First-principles data

formula & space group & system & theory & remark & isotropic ¹⁷⁷Hf hyperfine coupling a [MHz] & axial ¹⁷⁷Hf hyperfine coupling b (A∥ = a + 2b) [MHz] \\
\hline
monoclinic HfO2 & P21/c & Nb on Hf's site next to Sr on Hf's site, charge 0, spin 1/2, about C1 symmetry, nucleus: Hf with 7 O at 1.97 to 2.41 Å, 2.09 Å from the atom with the most spin & HSE & this charge is never the stable one; the isotropic part lacks core polarization & -24.3 & -0.99 \\